Relaxed structures from a DFT study of Ni(CH2CHCH2)2 adsorbed on Al-terminated NiAl(100)

They can include metastable forms and reference structures, such as a clean host or a free molecule. Learned potentials proposed many of the starting structures, and made any amorphous part.

A slab (Al48C6H10Ni37), relaxed in rev-vdW-DF2 with the first 48 atoms held:
101
Lattice="10.3862 0 0 -3.9947 9.5872 0 0 0 25" pbc="T T F"
Al 1.997 0.4 6
Al 5.992 1.198 6
Al -0.399 1.997 6
Al 3.595 2.796 6
Al 7.59 3.595 6
Al 1.198 4.394 6
Al 5.193 5.193 6
Al -1.198 5.992 6
Al 2.796 6.791 6
Al 6.791 7.59 6
Al 0.399 8.389 6
Al 4.394 9.188 6
Ni 0 0 7.44
Ni 3.995 0.799 7.44
Ni 7.989 1.598 7.44
Ni 1.598 2.397 7.44
Ni 5.593 3.196 7.44
Ni -0.799 3.995 7.44
Ni 3.196 4.794 7.44
Ni 7.19 5.593 7.44
Ni 0.799 6.392 7.44
Ni 4.794 7.19 7.44
Ni -1.598 7.989 7.44
Ni 2.397 8.788 7.44
Al 1.997 0.4 8.881
Al 5.992 1.198 8.881
Al -0.399 1.997 8.881
Al 3.595 2.796 8.881
Al 7.59 3.595 8.881
Al 1.198 4.394 8.881
Al 5.193 5.193 8.881
Al -1.198 5.992 8.881
Al 2.796 6.791 8.881
Al 6.791 7.59 8.881
Al 0.399 8.389 8.881
Al 4.394 9.188 8.881
Ni 0 0 10.321
Ni 3.995 0.799 10.321
Ni 7.989 1.598 10.321
Ni 1.598 2.397 10.321
Ni 5.593 3.196 10.321
Ni -0.799 3.995 10.321
Ni 3.196 4.794 10.321
Ni 7.19 5.593 10.321
Ni 0.799 6.392 10.321
Ni 4.794 7.19 10.321
Ni -1.598 7.989 10.321
Ni 2.397 8.788 10.321
Al 2.014 0.424 11.739
Al 6.78 7.555 11.734
Al 5.99 1.211 11.775
Al -0.401 1.993 11.758
Al 3.608 2.8 11.783
Al 7.6 3.59 11.788
Al 1.185 4.397 11.767
Al 5.184 5.184 11.771
Al -1.204 5.974 11.755
Al 2.791 6.819 11.759
Al 0.418 8.394 11.768
Al 4.381 9.178 11.77
Ni -1.614 8.005 13.12
Ni -3.957 9.508 13.109
Ni 1.621 2.446 13.211
Ni 3.156 4.818 13.198
Ni 7.17 5.588 13.219
Ni 0.763 6.368 13.23
Ni 3.987 0.801 13.272
Ni 7.991 1.596 13.268
Ni 5.6 3.2 13.265
Ni -0.771 3.972 13.311
Ni 4.809 7.14 13.291
Ni 2.395 8.891 13.3
Al -0.335 1.889 14.535
Al 2.75 6.849 14.515
Al 1.976 0.378 14.567
Al -1.235 6.055 14.571
Al 6.829 7.583 14.605
Al 0.35 8.368 14.595
Al 4.476 9.18 14.586
Al 5.962 1.21 14.701
Al 3.538 2.783 14.717
Al 7.702 3.643 14.7
Al 5.157 5.185 14.676
Al 1.185 4.429 14.764
Ni 5.733 3.26 15.867
H 3.899 5.478 16.442
C 3.078 3.487 16.6
C 1.677 4.113 16.697
C 4.257 4.457 16.731
H 6.92 0.742 16.778
H 8.541 2.701 16.761
C 7.682 3.378 16.944
C 6.1 1.45 17.008
H 0.956 3.4 17.134
H 3.216 2.654 17.312
H 1.663 5.017 17.333
H 8 4.312 17.419
H 5.259 0.955 17.503
C 6.532 2.718 17.541
H 4.624 4.622 17.759
H 6.05 3.134 18.43

A slab (Al48C6H10Ni37), relaxed in rev-vdW-DF2 with the first 48 atoms held:
101
Lattice="10.3862 0 0 -3.9947 9.5872 0 0 0 25" pbc="T T F"
Al 1.997 0.4 6
Al 5.992 1.198 6
Al -0.399 1.997 6
Al 3.595 2.796 6
Al 7.59 3.595 6
Al 1.198 4.394 6
Al 5.193 5.193 6
Al -1.198 5.992 6
Al 2.796 6.791 6
Al 6.791 7.59 6
Al 0.399 8.389 6
Al 4.394 9.188 6
Ni 0 0 7.44
Ni 3.995 0.799 7.44
Ni 7.989 1.598 7.44
Ni 1.598 2.397 7.44
Ni 5.593 3.196 7.44
Ni -0.799 3.995 7.44
Ni 3.196 4.794 7.44
Ni 7.19 5.593 7.44
Ni 0.799 6.392 7.44
Ni 4.794 7.19 7.44
Ni -1.598 7.989 7.44
Ni 2.397 8.788 7.44
Al 1.997 0.4 8.881
Al 5.992 1.198 8.881
Al -0.399 1.997 8.881
Al 3.595 2.796 8.881
Al 7.59 3.595 8.881
Al 1.198 4.394 8.881
Al 5.193 5.193 8.881
Al -1.198 5.992 8.881
Al 2.796 6.791 8.881
Al 6.791 7.59 8.881
Al 0.399 8.389 8.881
Al 4.394 9.188 8.881
Ni 0 0 10.321
Ni 3.995 0.799 10.321
Ni 7.989 1.598 10.321
Ni 1.598 2.397 10.321
Ni 5.593 3.196 10.321
Ni -0.799 3.995 10.321
Ni 3.196 4.794 10.321
Ni 7.19 5.593 10.321
Ni 0.799 6.392 10.321
Ni 4.794 7.19 10.321
Ni -1.598 7.989 10.321
Ni 2.397 8.788 10.321
Al -0.387 1.997 11.716
Al 7.546 3.575 11.746
Al 6.808 7.576 11.738
Al 2.015 0.381 11.758
Al 5.994 1.201 11.766
Al 3.581 2.804 11.752
Al 1.187 4.413 11.791
Al 5.154 5.215 11.764
Al -1.183 6.001 11.767
Al 2.797 6.804 11.806
Al 0.463 8.388 11.805
Al 4.377 9.176 11.76
Ni 7.135 5.556 13.133
Ni 6.378 9.553 13.142
Ni 3.995 0.826 13.206
Ni 8.046 1.571 13.186
Ni 1.616 2.356 13.214
Ni -0.87 3.983 13.171
Ni 3.159 4.786 13.238
Ni -1.477 7.991 13.226
Ni 5.438 3.247 13.292
Ni 4.833 7.281 13.299
Ni 0.814 6.41 13.378
Ni 2.51 8.8 13.407
Al 6.033 1.266 14.519
Al -0.402 2 14.467
Al 7.513 3.601 14.549
Al 6.89 7.543 14.52
Al 1.974 0.283 14.636
Al 5.167 5.254 14.617
Al -1.259 5.929 14.585
Al 3.497 2.796 14.714
Al 1.149 4.367 14.659
Al 2.852 6.76 14.653
Al 0.458 8.466 14.754
Al 4.525 9.277 14.818
Ni 1.433 2.268 15.912
H 9.071 2.58 16.455
H 4.294 1.933 16.601
C -0.199 8.918 16.623
C 2.721 0.442 16.698
C 9.224 0.391 16.667
C -0.562 1.801 16.708
C 3.213 1.857 16.856
H -0.639 7.985 17.016
H 5.965 9.246 17.045
H 0.649 9.183 17.283
H 1.958 0.19 17.444
H 8.372 0.382 17.373
C 0.402 2.297 17.634
H 3.108 2.338 17.836
H 0.33 3.34 17.956
H 0.844 1.617 18.369

A slab (Al48C6H10Ni37), relaxed in rev-vdW-DF2 with the first 48 atoms held:
101
Lattice="10.3862 0 0 -3.9947 9.5872 0 0 0 25" pbc="T T F"
Al 1.997 0.4 6
Al 5.992 1.198 6
Al -0.399 1.997 6
Al 3.595 2.796 6
Al 7.59 3.595 6
Al 1.198 4.394 6
Al 5.193 5.193 6
Al -1.198 5.992 6
Al 2.796 6.791 6
Al 6.791 7.59 6
Al 0.399 8.389 6
Al 4.394 9.188 6
Ni 0 0 7.44
Ni 3.995 0.799 7.44
Ni 7.989 1.598 7.44
Ni 1.598 2.397 7.44
Ni 5.593 3.196 7.44
Ni -0.799 3.995 7.44
Ni 3.196 4.794 7.44
Ni 7.19 5.593 7.44
Ni 0.799 6.392 7.44
Ni 4.794 7.19 7.44
Ni -1.598 7.989 7.44
Ni 2.397 8.788 7.44
Al 1.997 0.4 8.881
Al 5.992 1.198 8.881
Al -0.399 1.997 8.881
Al 3.595 2.796 8.881
Al 7.59 3.595 8.881
Al 1.198 4.394 8.881
Al 5.193 5.193 8.881
Al -1.198 5.992 8.881
Al 2.796 6.791 8.881
Al 6.791 7.59 8.881
Al 0.399 8.389 8.881
Al 4.394 9.188 8.881
Ni 0 0 10.321
Ni 3.995 0.799 10.321
Ni 7.989 1.598 10.321
Ni 1.598 2.397 10.321
Ni 5.593 3.196 10.321
Ni -0.799 3.995 10.321
Ni 3.196 4.794 10.321
Ni 7.19 5.593 10.321
Ni 0.799 6.392 10.321
Ni 4.794 7.19 10.321
Ni -1.598 7.989 10.321
Ni 2.397 8.788 10.321
Al 5.974 1.201 11.727
Al 4.391 9.169 11.742
Al 1.972 0.415 11.777
Al -0.385 1.996 11.753
Al 3.598 2.803 11.769
Al 7.621 3.585 11.751
Al 1.214 4.419 11.781
Al 5.183 5.216 11.769
Al -1.179 6.004 11.775
Al 2.784 6.775 11.789
Al 6.786 7.578 11.765
Al 0.391 8.369 11.782
Ni 8.003 1.526 13.177
Ni 1.608 2.479 13.226
Ni 5.627 3.25 13.158
Ni -0.737 4.003 13.236
Ni 7.236 5.545 13.22
Ni 4.737 7.222 13.247
Ni -1.636 8.032 13.244
Ni 2.405 8.789 13.178
Ni 3.962 0.751 13.257
Ni 3.19 4.802 13.334
Ni 6.305 9.548 13.252
Ni 0.845 6.372 13.358
Al 5.996 1.256 14.463
Al -0.409 1.996 14.538
Al 1.917 0.449 14.609
Al 3.653 2.773 14.578
Al 7.632 3.528 14.575
Al 5.231 5.204 14.602
Al -1.238 5.993 14.597
Al 6.766 7.554 14.571
Al 0.399 8.46 14.677
Al 1.212 4.361 14.821
Al 2.819 6.8 14.767
Al 4.349 9.215 14.75
Ni 0.454 6.606 16.045
H 1.526 9.41 16.338
C 2.814 7.695 16.631
C 1.424 8.349 16.687
C 3.981 8.713 16.674
C 1.089 4.028 16.842
H -1.049 4.522 16.936
H 0.902 2.971 17.098
H 4.893 8.231 17.069
C -0.053 4.926 17.166
H 2.022 4.352 17.331
H 3.751 9.563 17.342
H 2.906 6.955 17.444
H 1.007 8.482 17.698
C 0.009 6.093 17.939
H -0.915 6.578 18.263
H 0.899 6.311 18.538

A slab (Al48C6H10Ni37), relaxed in rev-vdW-DF2 with the first 48 atoms held:
101
Lattice="10.3862 0 0 -3.9947 9.5872 0 0 0 25" pbc="T T F"
Al 1.997 0.4 6
Al 5.992 1.198 6
Al -0.399 1.997 6
Al 3.595 2.796 6
Al 7.59 3.595 6
Al 1.198 4.394 6
Al 5.193 5.193 6
Al -1.198 5.992 6
Al 2.796 6.791 6
Al 6.791 7.59 6
Al 0.399 8.389 6
Al 4.394 9.188 6
Ni 0 0 7.44
Ni 3.995 0.799 7.44
Ni 7.989 1.598 7.44
Ni 1.598 2.397 7.44
Ni 5.593 3.196 7.44
Ni -0.799 3.995 7.44
Ni 3.196 4.794 7.44
Ni 7.19 5.593 7.44
Ni 0.799 6.392 7.44
Ni 4.794 7.19 7.44
Ni -1.598 7.989 7.44
Ni 2.397 8.788 7.44
Al 1.997 0.4 8.881
Al 5.992 1.198 8.881
Al -0.399 1.997 8.881
Al 3.595 2.796 8.881
Al 7.59 3.595 8.881
Al 1.198 4.394 8.881
Al 5.193 5.193 8.881
Al -1.198 5.992 8.881
Al 2.796 6.791 8.881
Al 6.791 7.59 8.881
Al 0.399 8.389 8.881
Al 4.394 9.188 8.881
Ni 0 0 10.321
Ni 3.995 0.799 10.321
Ni 7.989 1.598 10.321
Ni 1.598 2.397 10.321
Ni 5.593 3.196 10.321
Ni -0.799 3.995 10.321
Ni 3.196 4.794 10.321
Ni 7.19 5.593 10.321
Ni 0.799 6.392 10.321
Ni 4.794 7.19 10.321
Ni -1.598 7.989 10.321
Ni 2.397 8.788 10.321
Al -0.417 1.973 11.74
Al 1.209 4.428 11.733
Al 1.999 0.403 11.758
Al 5.993 1.186 11.775
Al 3.609 2.805 11.77
Al 7.571 3.589 11.768
Al 5.199 5.164 11.759
Al -1.193 6.009 11.755
Al 2.805 6.799 11.771
Al 6.804 7.586 11.767
Al 0.389 8.393 11.788
Al 4.381 9.184 11.783
Ni 1.56 2.475 13.109
Ni -0.784 3.979 13.12
Ni 7.226 5.615 13.23
Ni 0.818 6.395 13.218
Ni 4.833 7.166 13.198
Ni 6.368 9.538 13.211
Ni 3.993 0.799 13.268
Ni 7.996 1.595 13.273
Ni 5.594 3.091 13.302
Ni 3.18 4.842 13.29
Ni -1.626 8.012 13.311
Ni 2.389 8.783 13.264
Al 1.932 0.507 14.535
Al 5.239 5.134 14.514
Al -0.379 2.018 14.567
Al 3.513 2.803 14.587
Al 7.638 3.615 14.595
Al 1.16 4.4 14.604
Al -1.163 5.928 14.571
Al 6.021 1.184 14.703
Al 2.832 6.797 14.674
Al 0.287 8.339 14.699
Al 4.451 9.199 14.717
Al 6.804 7.554 14.765
Ni 2.257 8.719 15.867
H 4.094 6.504 16.441
C 4.911 8.495 16.601
C 3.733 7.524 16.732
C 6.312 7.871 16.697
H 5.057 1.643 16.785
H -0.558 9.272 16.762
C 0.302 8.594 16.94
C 5.878 0.935 17.013
H -3.353 8.585 17.134
H 6.327 6.968 17.335
H 4.772 9.329 17.312
H -0.016 7.658 17.411
H 6.718 1.428 17.511
C 1.451 9.252 17.54
H 3.366 7.357 17.759
H 1.932 8.832 18.427
